r²SCAN+U run on Na2FeAlO4 in P2/m finished: energy separation to the next valence band of the same spin = 0.20 eV
r²SCAN+U run on iron(II) ultraphosphate (FeP4O11) in P-1 finished: energy separation to the next valence band of the same spin = 0.00 eV, magnitude of the VBM offset between spin channels = 0.07 eV